Simulation summary

formula & symmetry & system & method & electronic DOS in a window of about ±0.2 eV centered on the Fermi energy [states/eV per atom] & Hill-averaged shear modulus GH [GPa] & VRH Young's modulus [GPa] & elastic constant C11 [GPa] & elastic constant C12 [GPa] & elastic constant C44 [GPa] \\
\hline
Hf6InBi intermetallic & Pm-3 & lattice fixed to that of Ti6InBi & PBEsol & 1.058 & 71.95 & 195.8 & 418.0 & 141.5 & 44.99 \\